r²SCAN+rVV10 run on NiCo5 in #10 finished: atomic volume = 11 Å³/atom
PBEsol run on infinite-layer CaCuO2, ε_biax = +1.6% in the (110) plane finished: atomic volume = 12 Å³/atom
PBEsol run on In4Ga2As3PSb2 in #1 finished: atomic volume = 28 Å³/atom
HISS+SOC run on La2Rh3Au in #166, with the lattice vectors of La2Rh3Ni finished: N(E) within ~0.2 eV of EF = 0.473 states/eV per atom
LDA run on Ca2AuSb in P4/mmm finished: E_f = -0.9 eV atom⁻¹
r²SCAN+D3(BJ)-ATM run on InAl3PAs3 in #25, uniaxial [010] strain of -1% finished: atomic volume = 23 Å³/atom
HSE12 run on Ir4Cu3 in #146 finished: N(E) within ~0.2 eV of EF = 0.597 states/eV per atom
r²SCAN+SOC run on AuCu4 in #139 finished: atomic volume = 13 Å³/atom
r2SCAN run on W5Mo3 in Pm finished: E_f = 0.1 eV atom⁻¹
MACE-MPA-0 (machine-learned potential) run on ScMg3 in #194 finished: E_f = 0.0 eV atom⁻¹
r2SCAN run on AgAu2Cu5 in #65 finished: atomic volume = 14 Å³/atom
r2SCAN run on Mg3Zn3S2Se4 in #8, uniaxial [010] strain of -1% finished: atomic volume = 23 Å³/atom